Relaxed structures from a DFT study of P on B's site at the B core of the 90° Shockley partial in BAs (F-43m)

They can include metastable forms and reference structures, such as a clean host or a free molecule. Learned potentials proposed many of the starting structures, and made any amorphous part.

The defect in the dipole's cell (As288B287P, charge +1, net moment 1 μB), relaxed in r2SCAN:
576
Lattice="16.5858 -16.6472 0.0114 18.557 16.6472 -0.0169 0 0 13.5337" pbc="T T T"
As 17.323 -14.204 0.026
B 19.233 -13.491 0.029
As 13.284 -11.446 0.017
As 19.147 -11.42 0.019
B 15.236 -10.739 0.019
B 21.063 -10.7 0.016
As 9.28 -8.689 0.017
As 15.202 -8.657 0.015
As 21.037 -8.647 0.011
B 17.159 -7.965 0.014
As 17.18 -5.89 0.014
As 22.983 -5.917 0.005
B 24.926 -5.268 0.022
B 7.252 -5.192 0.011
B 13.264 -5.179 0.009
B 19.141 -5.201 0.011
As 24.956 -3.225 0.025
As 30.636 -3.214 -0.001
As 7.174 -3.106 0.01
As 13.347 -3.093 0.011
As 19.225 -3.127 0.012
B 3.21 -2.432 0.026
B 15.359 -2.415 0.01
B 21.191 -2.444 0.006
As 15.579 -0.341 0.024
B 0.981 0.356 0.035
B 17.56 0.352 0.007
As 17.797 2.424 0.011
As 29.994 2.368 0.016
As 6.48 2.504 0.016
As 12.08 2.56 0.037
B 25.816 2.997 0.024
B 19.784 3.117 0.009
B 31.934 3.124 0.011
B 14.014 3.183 0.012
As 25.844 5.119 0.011
As 14.083 5.234 0.011
As 19.89 5.192 0.008
B 27.837 5.834 0.004
B 16.026 5.907 0.007
B 21.873 5.872 0.01
As 10.253 7.989 -0.006
As 16.054 7.967 0.006
As 21.903 7.956 0.007
B 12.193 8.645 0.013
B 23.873 8.645 0.01
B 17.995 8.661 0.003
As 12.182 10.684 0.026
As 17.974 10.731 0.002
As 23.853 10.739 0.004
B 14.103 11.382 -0.004
B 19.912 11.43 0.002
As 19.832 13.506 0.002
B 15.938 14.182 -0.005
B 26.888 -2.593 0.084
As 2.975 -0.341 0.072
B 6.707 0.407 0.089
As 27.098 -0.592 0.31
B 11.61 0.576 0.297
B 9.974 0.598 1.043
As 10.315 -3.028 1.607
As 29.454 -0.531 1.577
As 9.337 2.559 1.552
As 14.406 -14.216 1.712
B 16.331 -13.5 1.716
As 16.234 -11.428 1.71
As 22.035 -11.389 1.698
B 12.254 -10.789 1.707
B 18.169 -10.728 1.709
As 12.236 -8.678 1.7
As 18.135 -8.658 1.705
As 23.93 -8.639 1.682
B 8.289 -7.975 1.709
B 14.21 -7.972 1.707
B 20.076 -7.96 1.703
B 25.875 -7.999 1.698
As 25.874 -5.971 1.705
As 8.289 -5.851 1.7
As 14.231 -5.878 1.707
As 20.094 -5.896 1.702
B 27.802 -5.311 1.746
B 16.212 -5.195 1.707
B 22.042 -5.218 1.698
B 10.28 -5.142 1.653
As 22.109 -3.151 1.699
As 4.234 -3.11 1.72
As 16.296 -3.115 1.71
B 29.697 -2.558 1.696
B 24.06 -2.493 1.71
B 6.19 -2.373 1.734
B 12.393 -2.356 1.683
B 18.283 -2.426 1.704
As 18.47 -0.352 1.703
As 24.204 -0.407 1.681
B 20.456 0.341 1.683
B 33.233 0.346 1.688
B 14.701 0.368 1.726
As 14.908 2.443 1.706
As 20.737 2.409 1.697
As 3.632 2.459 1.712
B 28.871 2.97 1.703
B 16.869 3.128 1.704
B 22.774 3.075 1.697
B 5.508 3.202 1.7
B 11.188 3.32 1.691
As 28.826 5.109 1.695
As 16.968 5.2 1.7
As 22.855 5.163 1.7
As 11.21 5.322 1.698
B 24.858 5.824 1.713
B 13.148 5.943 1.699
B 18.93 5.892 1.699
B 7.356 5.978 1.655
As 24.876 7.945 1.702
As 13.162 7.979 1.704
As 18.965 7.967 1.697
B 15.092 8.661 1.697
B 20.924 8.66 1.697
As 15.072 10.716 1.695
As 20.906 10.742 1.696
B 16.994 11.421 1.693
B 22.861 11.45 1.697
As 16.917 13.488 1.687
B 18.828 14.2 1.692
As 18.614 16.291 1.7
As 27.797 -3.281 1.777
As 12.737 -0.285 1.767
B 3.947 0.381 1.771
As 26.733 2.299 1.759
As 6.007 -0.272 1.885
B 26.166 0.275 1.886
As 9.861 -0.244 3.061
B 9.402 -2.305 3.293
B 30.28 0.304 3.319
B 8.344 3.289 3.263
As 8.331 5.31 3.32
As 17.329 -14.203 3.407
B 19.237 -13.487 3.411
As 13.282 -11.452 3.397
As 19.148 -11.422 3.401
B 15.235 -10.743 3.399
B 21.066 -10.715 3.396
As 9.279 -8.691 3.398
As 15.203 -8.662 3.397
As 21.036 -8.66 3.392
B 11.249 -7.962 3.387
B 17.16 -7.968 3.396
B 22.967 -7.976 3.381
As 17.181 -5.893 3.395
As 22.972 -5.937 3.388
As 11.26 -5.845 3.372
B 24.914 -5.313 3.39
B 13.253 -5.164 3.399
B 19.141 -5.202 3.394
B 7.306 -5.118 3.398
As 24.928 -3.294 3.393
As 30.639 -3.202 3.4
As 13.314 -3.068 3.409
As 19.224 -3.131 3.392
As 7.293 -2.98 3.395
B 3.192 -2.434 3.403
B 15.343 -2.408 3.406
B 21.186 -2.446 3.389
As 21.344 -0.37 3.378
As 32.294 -0.379 3.356
As 2.963 -0.342 3.42
As 15.556 -0.334 3.443
B 23.296 0.299 3.354
B 0.991 0.358 3.394
B 11.805 0.403 3.442
B 17.559 0.354 3.416
As 17.8 2.426 3.397
As 23.712 2.357 3.414
As 29.974 2.374 3.376
As 12.036 2.489 3.377
As 6.466 2.563 3.399
B 13.984 3.148 3.393
B 19.791 3.117 3.391
B 31.927 3.116 3.379
As 25.842 5.117 3.428
As 14.069 5.213 3.39
As 19.895 5.195 3.389
B 27.838 5.83 3.394
B 16.017 5.894 3.39
B 21.88 5.877 3.389
B 10.251 5.978 3.38
As 10.253 8.001 3.389
As 16.049 7.958 3.387
As 21.913 7.968 3.387
B 12.196 8.644 3.398
B 17.991 8.656 3.388
B 23.89 8.667 3.389
As 12.189 10.677 3.413
As 17.971 10.727 3.384
As 23.884 10.779 3.384
B 14.103 11.39 3.393
B 19.907 11.426 3.385
As 19.824 13.501 3.382
B 15.939 14.184 3.377
B 26.827 -2.595 3.487
B 25.814 2.997 3.465
B 6.921 0.569 3.695
As 26.529 -0.591 3.761
B 8.566 0.564 4.399
As 24.238 -0.56 4.931
As 9.192 2.527 4.932
As 10.296 -3.015 5.041
As 29.497 -0.411 5.046
B 7.368 5.961 5.034
As 14.395 -14.22 5.092
B 16.325 -13.505 5.097
As 16.23 -11.432 5.093
As 22.035 -11.383 5.093
B 12.281 -10.755 5.088
B 18.166 -10.732 5.092
As 12.253 -8.661 5.079
As 18.131 -8.662 5.089
As 23.936 -8.645 5.068
B 8.288 -7.975 5.09
B 14.22 -7.963 5.086
B 20.072 -7.969 5.084
B 25.873 -7.981 5.088
As 25.874 -5.95 5.095
As 8.289 -5.853 5.085
As 14.24 -5.876 5.084
As 20.087 -5.908 5.085
B 27.81 -5.303 5.115
B 16.22 -5.194 5.087
B 22.031 -5.238 5.079
B 10.274 -5.135 5.066
As 27.8 -3.272 5.143
As 22.086 -3.188 5.08
As 4.218 -3.126 5.085
As 16.309 -3.118 5.088
B 24.027 -2.574 5.073
B 29.665 -2.505 5.081
B 6.152 -2.371 5.082
B 18.295 -2.425 5.086
B 12.342 -2.35 5.121
As 18.497 -0.351 5.095
B 20.475 0.345 5.08
B 33.234 0.345 5.055
B 3.841 0.375 5.122
B 14.59 0.375 5.146
As 26.988 2.339 5.149
As 14.894 2.443 5.092
As 20.734 2.416 5.086
As 3.632 2.464 5.09
B 16.865 3.125 5.086
B 22.752 3.093 5.086
B 28.957 3.079 5.091
B 5.515 3.22 5.092
B 11.131 3.186 5.059
As 11.179 5.244 5.064
As 16.967 5.199 5.083
As 22.849 5.176 5.085
As 28.879 5.167 5.081
B 13.124 5.905 5.08
B 18.93 5.888 5.081
B 24.847 5.85 5.097
As 13.149 7.954 5.084
As 18.965 7.964 5.079
As 24.871 7.957 5.084
B 15.087 8.642 5.078
B 20.923 8.654 5.079
As 15.073 10.697 5.075
As 20.903 10.736 5.075
B 16.993 11.417 5.075
B 22.854 11.439 5.075
As 16.922 13.489 5.07
B 18.835 14.2 5.074
As 18.633 16.292 5.068
As 5.791 -0.287 5.17
As 12.516 -0.261 5.235
B 27.54 0.298 5.278
As 8.669 -0.276 6.386
As 11.275 -5.867 6.748
B 9.13 -2.339 6.659
As 21.436 -0.378 6.737
B 23.486 0.301 6.713
B 30.412 0.298 6.722
As 23.756 2.368 6.748
B 8.344 3.262 6.662
As 8.323 5.291 6.718
As 17.325 -14.204 6.791
B 19.235 -13.49 6.789
As 13.286 -11.445 6.784
As 19.149 -11.419 6.784
B 15.237 -10.738 6.786
B 21.065 -10.698 6.777
As 9.282 -8.687 6.782
As 15.203 -8.657 6.782
As 21.04 -8.644 6.777
B 11.256 -7.972 6.768
B 17.16 -7.965 6.781
B 22.976 -7.959 6.761
As 17.181 -5.889 6.781
As 22.988 -5.91 6.772
B 24.934 -5.255 6.785
B 7.254 -5.179 6.776
B 13.266 -5.18 6.775
B 19.144 -5.2 6.778
As 24.969 -3.204 6.795
As 30.643 -3.221 6.759
As 7.185 -3.088 6.765
As 13.35 -3.093 6.773
As 19.229 -3.127 6.779
B 3.21 -2.431 6.79
B 15.363 -2.415 6.778
B 21.201 -2.447 6.772
As 32.356 -0.376 6.752
As 2.979 -0.341 6.828
As 15.59 -0.34 6.788
B 0.986 0.356 6.802
B 6.744 0.404 6.835
B 17.571 0.352 6.776
As 17.801 2.425 6.778
As 29.997 2.37 6.781
As 6.49 2.494 6.77
As 12.077 2.564 6.785
B 25.828 3.009 6.792
B 19.789 3.117 6.777
B 31.937 3.125 6.777
B 14.011 3.185 6.775
As 25.849 5.126 6.777
As 14.082 5.234 6.774
As 19.892 5.192 6.775
B 27.84 5.838 6.77
B 16.025 5.908 6.773
B 21.875 5.872 6.777
B 10.25 5.954 6.752
As 10.252 7.985 6.76
As 16.054 7.967 6.772
As 21.905 7.957 6.774
B 12.193 8.639 6.776
B 23.875 8.648 6.776
B 17.995 8.661 6.77
As 12.185 10.676 6.789
As 17.975 10.731 6.768
As 23.856 10.744 6.769
B 14.106 11.376 6.76
B 19.913 11.431 6.768
As 19.833 13.506 6.768
B 15.943 14.18 6.759
B 26.912 -2.583 6.857
B 11.633 0.577 7.037
As 27.217 -0.584 7.12
B 9.973 0.578 7.681
As 10.31 -3.039 8.34
As 29.482 -0.554 8.322
As 9.341 2.543 8.284
As 23.931 -8.64 8.446
B 10.282 -5.15 8.415
B 12.398 -2.356 8.447
B 20.498 0.339 8.448
B 5.507 3.203 8.444
B 11.187 3.314 8.447
B 7.357 5.975 8.404
As 14.407 -14.216 8.479
B 16.332 -13.5 8.482
As 16.235 -11.428 8.476
As 22.034 -11.387 8.459
B 12.256 -10.786 8.475
B 18.17 -10.728 8.475
As 12.237 -8.675 8.467
As 18.137 -8.656 8.472
B 8.29 -7.974 8.475
B 14.211 -7.971 8.475
B 20.078 -7.958 8.469
B 25.874 -7.996 8.462
As 25.873 -5.967 8.472
As 8.288 -5.85 8.461
As 14.232 -5.877 8.474
As 20.098 -5.894 8.47
B 27.808 -5.324 8.507
B 16.215 -5.194 8.474
B 22.047 -5.213 8.466
As 27.807 -3.302 8.546
As 4.232 -3.112 8.484
As 16.301 -3.114 8.477
As 22.12 -3.146 8.469
B 29.705 -2.579 8.459
B 24.073 -2.486 8.482
B 6.19 -2.378 8.491
B 18.291 -2.426 8.472
As 18.493 -0.353 8.465
As 24.254 -0.404 8.464
As 12.765 -0.28 8.511
B 33.232 0.345 8.455
B 3.938 0.381 8.531
B 14.72 0.373 8.489
As 26.745 2.31 8.528
As 14.912 2.447 8.467
As 20.751 2.408 8.462
As 3.63 2.459 8.473
B 28.872 2.977 8.468
B 16.872 3.131 8.47
B 22.787 3.07 8.465
As 28.829 5.114 8.461
As 16.97 5.201 8.465
As 22.86 5.161 8.465
As 11.209 5.318 8.457
B 24.861 5.826 8.48
B 13.147 5.94 8.464
B 18.931 5.892 8.465
As 24.877 7.946 8.467
As 13.161 7.977 8.469
As 18.966 7.967 8.463
B 15.092 8.66 8.464
B 20.925 8.66 8.463
As 15.072 10.714 8.463
As 20.906 10.742 8.462
B 16.994 11.42 8.459
B 22.861 11.449 8.462
As 16.917 13.487 8.454
B 18.828 14.199 8.458
As 18.615 16.291 8.466
As 5.99 -0.283 8.591
B 26.225 0.281 8.655
As 9.975 -0.331 9.648
B 8.34 3.287 10.002
B 22.968 -7.974 10.145
As 11.26 -5.842 10.138
B 9.398 -2.349 10.053
As 32.283 -0.382 10.117
B 30.253 0.305 10.091
As 29.967 2.378 10.144
As 12.043 2.493 10.129
B 31.925 3.115 10.146
As 8.325 5.321 10.075
B 10.252 5.975 10.14
As 23.882 10.776 10.15
As 19.822 13.5 10.149
B 15.938 14.182 10.144
As 17.327 -14.203 10.174
B 19.236 -13.487 10.175
As 13.281 -11.452 10.165
As 19.147 -11.421 10.167
B 15.234 -10.744 10.166
B 21.067 -10.715 10.16
As 9.279 -8.691 10.165
As 15.203 -8.662 10.164
As 21.037 -8.657 10.159
B 11.249 -7.961 10.155
B 17.16 -7.968 10.163
As 17.183 -5.892 10.162
As 22.975 -5.932 10.156
B 24.915 -5.302 10.159
B 13.253 -5.163 10.166
B 19.144 -5.2 10.161
B 7.306 -5.126 10.164
As 24.938 -3.277 10.169
As 30.638 -3.205 10.173
As 13.316 -3.067 10.174
As 19.231 -3.128 10.161
As 7.284 -2.987 10.154
B 26.847 -2.598 10.239
B 3.192 -2.436 10.168
B 15.346 -2.406 10.173
B 21.195 -2.442 10.159
As 21.377 -0.368 10.154
As 2.959 -0.344 10.183
As 15.563 -0.333 10.207
B 23.34 0.293 10.155
B 0.987 0.358 10.162
B 11.841 0.408 10.199
B 17.57 0.354 10.178
As 17.804 2.426 10.161
As 23.722 2.356 10.187
As 6.445 2.588 10.16
B 25.816 3 10.234
B 13.992 3.148 10.158
B 19.795 3.115 10.155
As 25.844 5.119 10.195
As 14.071 5.215 10.154
As 19.896 5.194 10.154
B 27.839 5.831 10.161
B 16.019 5.895 10.156
B 21.882 5.875 10.155
As 10.251 8.002 10.153
As 16.049 7.959 10.154
As 21.913 7.967 10.152
B 12.197 8.641 10.165
B 17.991 8.656 10.154
B 23.89 8.665 10.156
As 12.188 10.674 10.181
As 17.97 10.727 10.152
B 14.102 11.387 10.161
B 19.907 11.425 10.151
B 6.764 0.56 10.396
As 26.592 -0.594 10.472
P 8.576 0.52 11.182
As 9.219 2.693 11.725
As 12.252 -8.661 11.847
As 23.934 -8.643 11.834
B 22.03 -5.233 11.848
B 10.271 -5.138 11.837
As 10.299 -3.015 11.814
As 24.267 -0.536 11.786
As 29.481 -0.41 11.829
B 20.47 0.345 11.845
B 33.22 0.344 11.823
B 11.183 3.201 11.832
As 16.967 5.198 11.849
As 28.877 5.165 11.849
As 11.186 5.265 11.832
B 13.135 5.91 11.848
B 18.931 5.887 11.847
B 7.365 5.962 11.801
As 18.965 7.962 11.845
B 15.089 8.644 11.846
B 20.923 8.652 11.845
As 15.072 10.699 11.845
As 20.901 10.734 11.842
B 16.992 11.419 11.843
B 22.854 11.434 11.842
As 16.919 13.491 11.839
B 18.834 14.2 11.841
As 18.626 16.292 11.833
As 14.39 -14.22 11.859
B 16.322 -13.506 11.864
As 16.229 -11.433 11.86
As 22.031 -11.378 11.862
B 12.279 -10.755 11.856
B 18.165 -10.733 11.859
As 18.131 -8.662 11.856
B 8.287 -7.979 11.857
B 14.219 -7.963 11.853
B 20.071 -7.968 11.852
B 25.873 -7.981 11.854
As 25.871 -5.95 11.862
As 8.287 -5.857 11.853
As 14.239 -5.876 11.851
As 20.088 -5.907 11.853
B 27.808 -5.302 11.883
B 16.219 -5.194 11.853
As 27.796 -3.271 11.908
As 22.093 -3.181 11.852
As 4.212 -3.133 11.852
As 16.309 -3.118 11.855
B 24.03 -2.554 11.85
B 29.66 -2.502 11.854
B 6.152 -2.386 11.851
B 18.295 -2.425 11.852
B 12.344 -2.35 11.889
As 18.496 -0.351 11.859
B 3.821 0.378 11.893
B 14.589 0.376 11.912
As 26.983 2.335 11.914
As 14.894 2.443 11.86
As 20.732 2.415 11.852
As 3.624 2.466 11.86
B 16.866 3.124 11.851
B 22.749 3.093 11.853
B 28.951 3.078 11.86
B 5.508 3.222 11.867
As 22.847 5.175 11.852
B 24.846 5.848 11.864
As 13.15 7.96 11.853
As 24.87 7.955 11.852
As 5.76 -0.307 11.959
As 12.509 -0.262 12.01
B 27.528 0.297 12.033
As 8.646 -0.332 13.402
B 11.253 -7.972 13.536
B 22.972 -7.963 13.53
As 11.273 -5.865 13.52
B 9.136 -2.387 13.459
As 21.395 -0.37 13.521
As 32.344 -0.375 13.524
B 23.399 0.298 13.491
B 30.4 0.298 13.505
As 23.732 2.36 13.521
B 8.333 3.28 13.473
As 8.319 5.313 13.495
B 10.253 5.957 13.525
